At the r2SCAN+U on a learned potential's paths level, Ca interstitial migration in orthorhombic CaNi2Fe(PO4)3 (Imma) (ion charge: 2, path: the easiest that leads in all three directions) shows an energy barrier for 3D migration of 2.72 eV.
At the r2SCAN on a learned potential's paths level, O vacancy (V_O) diffusion in orthorhombic Ru7IrO16 (Immm) (path: the easiest that leads in all three directions) shows an energy barrier for 3D migration of 1.75 eV.
According to r2SCAN on a learned potential's paths, Al interstitial migration in D022 titanium trialuminide (I4/mmm) (path: the easiest that leads in all three directions) has an energy barrier for 3D migration of 1.66 eV.
At the r2SCAN+rVV10 on a learned potential's paths level, Cu migration by the interstitial mechanism in BaDyCuTe3 (Cmcm) (charge: 1, path: the easiest that leads in all three directions) shows an energy barrier for 3D migration of 1.36 eV.
According to r2SCAN on a learned potential's paths, Sc vacancy (V_Sc) diffusion in tetragonal Sc2RuAu (P4/mmm) (path: the easiest that leads in all three directions) has an energy barrier for 3D migration of 1.13 eV.
According to r2SCAN on a learned potential's paths, Ag vacancy (V_Ag) diffusion in tetragonal AgZn2GaSe4 (I-42m) (ion charge: 1, path: the easiest that leads in all three directions) has an energy barrier for 3D migration of 1.58 eV.
According to r2SCAN on a learned potential's paths, In vacancy (V_In) diffusion in wurtzite indium mononitride (ion charge: 3, path: the easiest that leads in all three directions) has an energy barrier for 3D migration of 1.63 eV.
At the r2SCAN on a learned potential's paths level, Sc interstitial migration in orthorhombic discandium trisulfide (Fddd) (ion charge: 3, path: the easiest that leads in all three directions) shows an energy barrier for 3D migration of 2.17 eV.